Simulation summary

formula	symmetry	case	functional	remark	result
TaRb$_3$O$_8$	I$\bar{4}$2m	point defect V$_{Rb}^{0}$ (12-fold site), 24-atom host supercell	r²SCAN	-	cell spin magnetic moment 1 μB; max. atomic spin moment m$_s$ 0.113 μB
NiPdSi$_2$	P2$_1$/m	(010) surface, slab thickness = 10.1 Å	GGA-PBE	-	DOS within ~0.2 eV of E$_F$ 0.362 states/eV per atom
CuO	P4$_2$/mmc	(101) surface, slab thickness = 7.6 Å	LDA	doubtful: it includes the strain energy of another functional's geometry	surface energy γ 0.9 J/m2
NiB	Cmcm	(001) surface, slab thickness = 8.9 Å	GGA-PBEsol	-	mean distance to the closest neighbouring atom 1.927 Å; distance between the top and bottom atomic planes of the slab 7.327 Å; shortest nearest-neighbor distance 1.786 Å
GeC	P6$_3$/mmc	2D form, 2 ML	HSE06@PBE	-	IP 5.3 eV
Cu$_2$MoTi	Pmn2$_1$	(100) surface, slab thickness = 6.6 Å	EAM (force field)	-	surface energy γ 1.4 J/m2
Ga2AlInO6	R3, rhombohedral	-	GGA-PBE	-	hole effective mass m$_h$* harmonically averaged over directions 1.589 mₑ
2H delafossite CuGaO$_2$	-	(10$\bar{1}$0) surface, slab thickness = 7.9 Å	r2SCAN+D3(BJ)-ATM	-	surface energy γ 1.1 J/m2